GGA-PBEsol predicts that the band of the antisymmetric deformation of CH3 bonded to C (mixed with the bend of CH bonded to two C and Ru; 3 modes per cell) at the reacting site before the step O-H* + O-Ru(EtCp)* → (O)2Ru* + EtCpH (earlier: Ru(EtCp)(dmpd) binds at O-H and loses dmpd as Hdmpd; dmpd = 2,4-dimethylpentadienyl) on amorphous SiO2 with 4.1 OH per nm² (1.5 nm² cell) (remark: not checked against measurements; one small patch, and a learned potential made the glass; rough, from few k-points) has an absolute IR intensity A per cell (E ∥ surface, both directions summed) of 35 km/mol.